{"compound": "alpha-cristobalite SiO2 (101) surface, single silanol coverage 4.9 /nm²", "system": "reaction O-SiMe3* + H2O → O-H* + SiMe3(OH) (inhibitor's displacement; following O-H* + SiMe3(NMe2) → O-SiMe3* + HNMe2; the grafted Si is bonded to one O of the surface), lateral cell area of 1.63 nm²", "method": "transition-state theory on rev-vdW-DF2//r2SCAN+rVV10", "remark": "not checked against measurements", "log k (base 10, s⁻¹) referenced to the adsorbed state, T = 300 °C": -2.2, "log k (base 10, s⁻¹) referenced to the adsorbed state, T = 400 °C": -0.2}
{"compound": "uncovered Ir(111) surface", "system": "reaction Ni(CO)4 → Ni(CO)3* + CO* (dissociative adsorption), lateral cell area of 1.02 nm²", "method": "transition-state theory on r2SCAN+rVV10", "remark": "this method missed its lab check on barriers", "log k (base 10, s⁻¹) referenced to the adsorbed state, T = 100 °C": 11.4, "log k (base 10, s⁻¹) referenced to the adsorbed state, T = 200 °C": 11.5, "log k (base 10, s⁻¹) referenced to the adsorbed state, T = 300 °C": 11.5, "log k (base 10, s⁻¹) referenced to the adsorbed state, T = 400 °C": 11.6}
{"compound": "Cl/Si(001)-(2×1) with rebonded SB-type steps", "system": "reaction GeH2(g) + Cl* → GeH2Cl* (insertion in a surface bond) at a surface Si atom that is rebonded to a step, lateral cell area of 4.73 nm²", "method": "transition-state theory on RPBE//r2SCAN+rVV10", "remark": "not checked against measurements", "log k (base 10, s⁻¹) referenced to the adsorbed state, T = 800 °C": 8.4, "log k (base 10, s⁻¹) referenced to the adsorbed state, T = 1000 °C": 9.2}
{"compound": "Si(001)-(2×1)-H surface, one Ge atom located just below the surface reaction site", "system": "reaction H* + H* → H2(g) (recombinative desorption) at the two atoms of one dimer (Si-H and Si-H), lateral cell area of 2.36 nm²", "method": "transition-state theory on RPBE//r2SCAN+rVV10", "remark": "r2SCAN+rVV10 missed its lab check on barriers", "base-10 logarithm of the barrier-crossing rate constant in s⁻¹ at 400 °C": -5.0, "base-10 logarithm of the barrier-crossing rate constant in s⁻¹ at 600 °C": -0.8, "base-10 logarithm of the barrier-crossing rate constant in s⁻¹ at 800 °C": 1.9, "base-10 logarithm of the barrier-crossing rate constant in s⁻¹ at 1000 °C": 3.7}
{"compound": "clean silicon (001) 2×1 surface under an equibiaxial in-plane strain of +1.5%", "system": "reaction Ga (adatom) + Si (top layer) → Ga (top layer) + Si (adatom) (an adatom's exchange into the top layer), lateral cell area of 2.44 nm²", "method": "transition-state theory on rev-vdW-DF2//r2SCAN+rVV10", "remark": "not checked against measurements; a bare dimer is flat rather than buckled in some state; its electronic state is in doubt; on this stretched face a flat dimer may be lower", "base-10 logarithm of the barrier-crossing rate constant in s⁻¹ at 400 °C": 3.0, "base-10 logarithm of the barrier-crossing rate constant in s⁻¹ at 600 °C": 5.3, "base-10 logarithm of the barrier-crossing rate constant in s⁻¹ at 800 °C": 6.7, "base-10 logarithm of the barrier-crossing rate constant in s⁻¹ at 1000 °C": 7.6}
{"compound": "hydroxylated anatase TiO2(001), OH_t density = 4.7 nm⁻² (t = terminal)", "system": "reaction (O)2TiCl2* + H2O → (O)2TiCl(OH)* + HCl (co-reactant's ligand exchange; following O-H* + TiCl4 → O-TiCl3* + HCl and then O-H* + O-TiCl3* → (O)2TiCl2* + HCl; the grafted Ti is bonded to two O of the surface), lateral cell area of 1.28 nm²", "method": "transition-state theory on HSE06-D3(BJ)//r2SCAN+rVV10", "remark": "r2SCAN+rVV10 missed its lab check on barriers; the products lie above the transition state", "log k (base 10, s⁻¹) referenced to the adsorbed state, T = 300 °C": 8.1, "log k (base 10, s⁻¹) referenced to the adsorbed state, T = 400 °C": 8.8}
{"compound": "clean silicon (001) 2×1 surface under an equibiaxial in-plane strain of +1.5%", "system": "reaction Al (adatom) + Si (top layer) → Al (top layer) + Si (adatom) (an adatom's exchange into the top layer), lateral cell area of 2.44 nm²", "method": "transition-state theory on rev-vdW-DF2//r2SCAN+rVV10", "remark": "not checked against measurements; a bare dimer is flat rather than buckled in some state; a higher saddle may lie on the way; its electronic state is in doubt; on this stretched face a flat dimer may be lower", "base-10 logarithm of the barrier-crossing rate constant in s⁻¹ at 400 °C": 4.5, "base-10 logarithm of the barrier-crossing rate constant in s⁻¹ at 600 °C": 6.4, "base-10 logarithm of the barrier-crossing rate constant in s⁻¹ at 800 °C": 7.6, "base-10 logarithm of the barrier-crossing rate constant in s⁻¹ at 1000 °C": 8.4}
{"compound": "Ge(100)-(2×1), with one OH and one H on each dimer, and every OH on the same side of the row", "system": "etch step (*Ge)2(*GeH)Ge(OH) + HF(g) + H2O(g) → (*Ge)2(*GeH)GeF + H2O(g) + H2O(g) (HF replacing OH, with H2O as the proton's relay), at a site where one Ge atom starts bonded to O at 1.80, Ge at 2.44, Ge at 2.45, Ge at 2.51 Å, 1.28 nm² cell", "method": "transition-state theory on RPBE//r2SCAN+rVV10", "remark": "r2SCAN+rVV10 missed its lab check on barriers; the products lie above the transition state", "common logarithm of the elementary-step rate constant in s⁻¹ at 25 °C, referenced to the adsorbed state": 4.3, "common logarithm of the elementary-step rate constant in s⁻¹ at 250 °C, referenced to the adsorbed state": 7.7, "common logarithm of the elementary-step rate constant in s⁻¹ at 600 °C, referenced to the adsorbed state": 9.5}
{"compound": "clean germanium (001) surface with a 2×1 reconstruction", "system": "reaction PH3(g) → PH2* + H* (dissociative adsorption; PH2 goes to the Ga atom and H to the Ge atom) at the two atoms of one dimer (bare Ge and bare Ga), lateral cell area of 2.56 nm²", "method": "transition-state theory on r2SCAN+rVV10", "remark": "this method missed its lab check on barriers; the adsorbed state is at another site", "log k (base 10, s⁻¹) referenced to the adsorbed state, T = 300 °C": 2.5, "log k (base 10, s⁻¹) referenced to the adsorbed state, T = 400 °C": 4.0, "log k (base 10, s⁻¹) referenced to the adsorbed state, T = 500 °C": 5.1}
{"compound": "hydroxylated m-HfO2(-111) (2.3 terminal OH nm⁻², 2.3 bridging OH nm⁻²)", "system": "reaction O-H* + Ta(NtBu)(NEt2)3 → O-Ta(NtBu)(NEt2)2* + HNEt2 (first ligand exchange), lateral cell area of 1.31 nm²", "method": "transition-state theory on HSE06-D3(BJ)//r2SCAN+rVV10", "remark": "r2SCAN+rVV10 missed its lab check on barriers; the products lie above the transition state", "log k (base 10, s⁻¹) referenced to the adsorbed state, T = 100 °C": 9.5, "log k (base 10, s⁻¹) referenced to the adsorbed state, T = 200 °C": 10.0, "log k (base 10, s⁻¹) referenced to the adsorbed state, T = 300 °C": 10.4, "log k (base 10, s⁻¹) referenced to the adsorbed state, T = 400 °C": 10.7}
{"compound": "RuAl(110) with a terrace Br coverage of 4.0 nm⁻²", "system": "etch step *AlBr2 + *Br → AlBr3(g) (the Al is an adatom, and takes Br from the terrace), A = 1.00 nm² per surface cell", "method": "transition-state theory on rev-vdW-DF2//r2SCAN+rVV10", "remark": "not checked against measurements; its electronic state is in doubt; r2SCAN+rVV10's magnetism here may be an artefact; the products lie above the transition state", "log10 of the first-order rate constant k (s⁻¹) for crossing the barrier at 25 °C": 10.2, "log10 of the first-order rate constant k (s⁻¹) for crossing the barrier at 250 °C": 11.1, "log10 of the first-order rate constant k (s⁻¹) for crossing the barrier at 600 °C": 11.6}
{"compound": "H-terminated 4H-SiC(11-20)", "system": "reaction H* + H* → H2(g) (recombinative desorption) at two bonded surface atoms (Si-H and C-H), lateral cell area of 1.07 nm²", "method": "transition-state theory on rev-vdW-DF2//r2SCAN+rVV10", "remark": "r2SCAN+rVV10 missed its lab check on barriers", "base-10 logarithm of the barrier-crossing rate constant in s⁻¹ at 1100 °C": 1.6, "base-10 logarithm of the barrier-crossing rate constant in s⁻¹ at 1350 °C": 3.5, "base-10 logarithm of the barrier-crossing rate constant in s⁻¹ at 1600 °C": 4.9}